Compound  Space group  Case  Method  Result
NiFeSbAs  P2₁/m  (1 1 0)-oriented surface  r2SCAN meta-GGA  E_surf 0.77 J/m²
TiNi₃O₅  P1  -  r2SCAN+U  mean atomic volume 9.8 Å^3/atom
Y5In3  P63/mcm  -  r2SCAN meta-GGA  mean atomic volume 29.4 Å^3/atom
Ge₂WN₄  P6₃/mmc  NM calculation  r2SCAN meta-GGA  calculated density 7.97 g/cm³; cohesive energy per atom 5.34 eV per atom
MnSi₂B₂O₈  Pnma  double counting: following, bands: pbesol, kelvin: 600  PBEsol+DMFT at 600 K  magnetic-ion character at the poorer band edge in DMFT, set to 0 if gapless or if a wide band determines the gap 62 %
Cs₉C₂N₂I₇  C2/m  -  r2SCAN meta-GGA  shear modulus 7 GPa; modulus of elasticity in tension 17 GPa
FePd2Ga7  I4/mmm  -  r2SCAN meta-GGA  shear modulus 44 GPa; modulus of elasticity in tension 115 GPa
Al₄Cr₄V₃Nb  P4mm  -  r2SCAN meta-GGA  net spin moment 0.00 μB per atom